First-principles data

r²SCAN run on monoclinic alumina (C2/c) finished: E(VB) − E(VB−1) = 0.00 eV
r2SCAN+rVV10 run on triclinic C₁₉H₁₄FNO₂ (P1̄) finished: E(VB) − E(VB−1) = 0.04 eV
r2SCAN+rVV10 run on triclinic InSe₃ (P1) finished: E(VB) − E(VB−1) = 0.23 eV
r²SCAN run on trigonal LaTiSbO₆ (P312) finished: E(VB) − E(VB−1) = 0.00 eV
r²SCAN run on tetragonal Na₅LaW₄O₁₆ (I4₁/a) finished: E(VB) − E(VB−1) = 0.00 eV
r2SCAN+rVV10 run on trigonal Li₂ThBr₆ (P3̄1m) finished: E(VB) − E(VB−1) = 0.01 eV
r2SCAN+rVV10 run on C7H3Cl2N (C2/m) finished: E(VB) − E(VB−1) = 0.00 eV
r²SCAN run on KV2SbO8 (C2/m) finished: E(VB) − E(VB−1) = 0.27 eV